First-principles data

transition-state theory on rev-vdW-DF2//r2SCAN+rVV10 run on TiN(111) with a full monolayer of O at the next-layer N lattice sites and 1/3 ML H bonded to O, reaction O-H* + butanal → O-(butanal·H)*, A = 0.93 nm², P = 10 Pa (remark: this method missed its lab check on sticking probabilities; the product can fall back, so it assumes a further step that takes 1 s) finished: log10 of the net rate per site in s⁻¹, ignoring competing reactions (150 °C) = -7.9, log10 of the net rate per site in s⁻¹, ignoring competing reactions (250 °C) = -9.2, log10 of the net rate per site in s⁻¹, ignoring competing reactions (350 °C) = -10.1, log10 of the net rate per site in s⁻¹, ignoring competing reactions (450 °C) = -10.8
transition-state theory on r2SCAN+rVV10 run on bare Cu(111), reaction C4H9S* → C4H9* + S* at a full inhibitor layer of butanethiol (bound by BuSH → C4H9S* + ½ H2; 6.1 per nm²), 1.48 nm² cell (remark: this method missed its lab check on layers' densities and losses; the product can fall back, so it assumes a further step that takes 1 s; the products may lie far above their lowest places) finished: log10 of the net rate per site in s⁻¹, ignoring competing reactions (150 °C) = -16.6, log10 of the net rate per site in s⁻¹, ignoring competing reactions (250 °C) = -13.4, log10 of the net rate per site in s⁻¹, ignoring competing reactions (350 °C) = -11.3, log10 of the net rate per site in s⁻¹, ignoring competing reactions (450 °C) = -9.7
transition-state theory on r2SCAN+rVV10 run on β-phase Si3N4(0001) covered by 6.0 OH and 6.0 NH per nm², reaction O-H* + Ru(tmm)(CO)3 → O-Ru(CO)3(tmm·H)* (Ru(tmm)(CO)3 = tricarbonyl(trimethylenemethane)ruthenium), A = 1.50 nm², P = 10 Pa (remark: this method missed its lab check on sticking probabilities; a lower path may exist; the product can fall back, so it assumes a further step that takes 1 s; the slab has a lower form) finished: log10 of the net rate per site in s⁻¹, ignoring competing reactions (150 °C) = -10.5, log10 of the net rate per site in s⁻¹, ignoring competing reactions (250 °C) = -9.5, log10 of the net rate per site in s⁻¹, ignoring competing reactions (350 °C) = -10.2, log10 of the net rate per site in s⁻¹, ignoring competing reactions (450 °C) = -10.7
transition-state theory on ωB97M-V//r2SCAN+rVV10 run on amorphous HfO2 with 6.7 OH/nm², reaction PhSH → SPh* + H* (by S-H scission; PhSH = benzenethiol), A = 1.19 nm², P = 10 Pa (remark: r2SCAN+rVV10 missed its lab check on sticking probabilities; one patch of a glass that a learned potential made; the product can fall back, so it assumes a further step that takes 1 s; with estimated vibrations) finished: log10 of the net rate per site in s⁻¹, ignoring competing reactions (150 °C) = -2.6, log10 of the net rate per site in s⁻¹, ignoring competing reactions (250 °C) = -4.7, log10 of the net rate per site in s⁻¹, ignoring competing reactions (350 °C) = -6.2, log10 of the net rate per site in s⁻¹, ignoring competing reactions (450 °C) = -7.3
transition-state theory on r2SCAN+rVV10 run on clean W(110) surface, reaction Si2Cl6 → Si2Cl5* + Cl* at a full inhibitor layer of butanethiol (bound by BuSH → C4H9* + S* + ½ H2; 2.7 per nm²), A = 1.48 nm², P = 10 Pa (remark: not checked against measurements; an unconfirmed saddle; the product can fall back, so it assumes a further step that takes 1 s; with estimated vibrations) finished: log10 of the net rate per site in s⁻¹, ignoring competing reactions (250 °C) = -12.0, log10 of the net rate per site in s⁻¹, ignoring competing reactions (400 °C) = -12.4, log10 of the net rate per site in s⁻¹, ignoring competing reactions (550 °C) = -12.6
transition-state theory on rev-vdW-DF2//r2SCAN+rVV10 run on methylated amorphous SiO2 with 2.8 Si-CH3/nm² and 1.4 OH/nm² (model of SiOCH), reaction O-H* + Mo(NtBu)2(NMe2)2 → O-Mo(NtBu)2(NMe2)* + HNMe2 (Mo(NtBu)2(NMe2)2 = bis(tert-butylimido)bis(dimethylamido)molybdenum), A = 1.45 nm², P = 10 Pa (remark: this method missed its lab check on sticking probabilities; one patch of a glass that a learned potential made; the slab may have a lower form) finished: log10 of the net rate per site in s⁻¹, ignoring competing reactions (150 °C) = 4.1, log10 of the net rate per site in s⁻¹, ignoring competing reactions (250 °C) = 3.4, log10 of the net rate per site in s⁻¹, ignoring competing reactions (350 °C) = 2.3, log10 of the net rate per site in s⁻¹, ignoring competing reactions (450 °C) = 1.5
transition-state theory on r2SCAN+rVV10 run on amorphous Al2O3 with 7.2 OH/nm², reaction O-H* + MoCl5 → O-MoCl4* + HCl at a full inhibitor layer of acetylacetone (enol) (bound by Hacac + OH* → C5H7O2* + H2O; 3.6 per nm²), less one molecule per cell,, A = 1.11 nm², P = 10 Pa (remark: not checked against measurements; a product has no bond to the surface, and might desorb; a surface atom is drawn up, over an unknown barrier; from a constrained structure, not a true saddle; one patch of a glass that a learned potential made; the slab has a lower form; the top may be a constrained point on the way into the layer; with estimated vibrations) finished: log10 of the net rate per site in s⁻¹, ignoring competing reactions (250 °C) = -0.2, log10 of the net rate per site in s⁻¹, ignoring competing reactions (400 °C) = -0.7, log10 of the net rate per site in s⁻¹, ignoring competing reactions (550 °C) = -1.0
transition-state theory on ωB97M-V//r2SCAN+rVV10 run on amorphous Ta2O5 with 4.7 OH/nm², reaction AcOH → OAc* + H* (by O-H scission; AcOH = acetic acid), A = 1.27 nm², P = 10 Pa (remark: r2SCAN+rVV10 missed its lab check on sticking probabilities; one patch of a glass that a learned potential made; the product can fall back, so it assumes a further step that takes 1 s; the slab has a lower form; with estimated vibrations) finished: log10 of the net rate per site in s⁻¹, ignoring competing reactions (150 °C) = -4.5, log10 of the net rate per site in s⁻¹, ignoring competing reactions (250 °C) = -3.9, log10 of the net rate per site in s⁻¹, ignoring competing reactions (350 °C) = -5.0, log10 of the net rate per site in s⁻¹, ignoring competing reactions (450 °C) = -6.4
transition-state theory on optB88-vdW//r2SCAN+rVV10 run on clean Mo(110) surface, reaction pyrrole → NC4H4* + H* (by N-H scission), A = 1.12 nm², P = 10 Pa (remark: r2SCAN+rVV10 missed its lab check on sticking probabilities; with estimated vibrations) finished: log10 of the net rate per site in s⁻¹, ignoring competing reactions (150 °C) = 3.9, log10 of the net rate per site in s⁻¹, ignoring competing reactions (250 °C) = 4.4, log10 of the net rate per site in s⁻¹, ignoring competing reactions (350 °C) = 4.4, log10 of the net rate per site in s⁻¹, ignoring competing reactions (450 °C) = 4.4
transition-state theory on r2SCAN+rVV10 run on clean Ru(10-10) surface, reaction BuSH → SBu* + H* (by S-H scission; BuSH = butanethiol), A = 0.92 nm², P = 10 Pa (remark: this method missed its lab check on sticking probabilities; an upper limit; no saddle was found; r2SCAN+rVV10's magnetism here may be an artefact) finished: log10 of the net rate per site in s⁻¹, ignoring competing reactions (150 °C) = 4.4, log10 of the net rate per site in s⁻¹, ignoring competing reactions (250 °C) = 4.4, log10 of the net rate per site in s⁻¹, ignoring competing reactions (350 °C) = 4.3, log10 of the net rate per site in s⁻¹, ignoring competing reactions (450 °C) = 4.3
transition-state theory on optB88-vdW//r2SCAN+rVV10 run on Cu2O(100) slab with 5.6 bridge-bonded OH per nm² (native Cu oxide model), reaction O-H* + Ru(EtCp)(NC4H4) → O-Ru(EtCp)* + pyrrole (Ru(EtCp)(NC4H4) = (ethylcyclopentadienyl)(pyrrolyl)ruthenium), A = 1.43 nm², P = 10 Pa (remark: r2SCAN+rVV10 missed its lab check on sticking probabilities; a higher saddle may lie on the way) finished: log10 of the net rate per site in s⁻¹, ignoring competing reactions (150 °C) = -3.0, log10 of the net rate per site in s⁻¹, ignoring competing reactions (250 °C) = -2.7, log10 of the net rate per site in s⁻¹, ignoring competing reactions (350 °C) = -2.4, log10 of the net rate per site in s⁻¹, ignoring competing reactions (450 °C) = -2.3
transition-state theory on optB88-vdW//r2SCAN+rVV10 run on hydroxylated monoclinic ZrO2(-111) facet bearing 4.5 bridging OH groups per square nanometer, reaction O-H* + HfCl4 → O-HfCl3* + HCl at a full inhibitor layer of aniline (bound by aniline + OH* → C6H6N* + H2O; 2.3 per nm²), less one molecule per cell,, A = 1.33 nm², P = 10 Pa (remark: not checked against measurements; from a constrained structure, not a true saddle; the separated products may be too high; the true top may be higher; with estimated vibrations) finished: log10 of the net rate per site in s⁻¹, ignoring competing reactions (150 °C) = 3.1, log10 of the net rate per site in s⁻¹, ignoring competing reactions (250 °C) = 4.1, log10 of the net rate per site in s⁻¹, ignoring competing reactions (350 °C) = 4.1
transition-state theory on r2SCAN+rVV10 run on Si(100)-(2×1), with one H on each dimer atom, reaction PCl3 → PCl2* + Cl* (opening one of the surface's Si-Si bonds), 1.18 nm² cell, gas at 10 Pa (remark: this method missed its lab check on sticking probabilities; with estimated vibrations) finished: log10 of the net rate per site in s⁻¹, ignoring competing reactions (150 °C) = -14.8, log10 of the net rate per site in s⁻¹, ignoring competing reactions (250 °C) = -12.0, log10 of the net rate per site in s⁻¹, ignoring competing reactions (350 °C) = -10.1, log10 of the net rate per site in s⁻¹, ignoring competing reactions (450 °C) = -8.7
transition-state theory on optB88-vdW//r2SCAN+rVV10 run on clean Pt(111) surface, reaction MoCp2H2 → MoH(C5H5)2* + H* (MoCp2H2 = bis(cyclopentadienyl)dihydridomolybdenum), A = 1.07 nm², P = 10 Pa (remark: r2SCAN+rVV10 missed its lab check on sticking probabilities; assumes that the H is carried off; its electronic state is in doubt; the adsorbed molecule has a nearly broken bond; with estimated vibrations) finished: log10 of the net rate per site in s⁻¹, ignoring competing reactions (150 °C) = 3.9, log10 of the net rate per site in s⁻¹, ignoring competing reactions (250 °C) = 4.2, log10 of the net rate per site in s⁻¹, ignoring competing reactions (350 °C) = 4.1, log10 of the net rate per site in s⁻¹, ignoring competing reactions (450 °C) = 4.1
transition-state theory on r2SCAN+rVV10 run on amorphous TiO2 with 4.1 OH/nm², reaction O-H* + HfCl4 → O-HfCl3* + HCl at a full inhibitor layer of bis(dimethylamino)dimethylsilane (bound by SiMe2(NMe2)2 + H* → SiC4H12N* + C2H7N; 2.0 per nm²), less one molecule per cell,, A = 1.46 nm², P = 10 Pa (remark: not checked against measurements; from a constrained structure, not a true saddle; one patch of a glass that a learned potential made; with estimated vibrations) finished: log10 of the net rate per site in s⁻¹, ignoring competing reactions (150 °C) = 4.2, log10 of the net rate per site in s⁻¹, ignoring competing reactions (250 °C) = 4.1, log10 of the net rate per site in s⁻¹, ignoring competing reactions (350 °C) = 4.1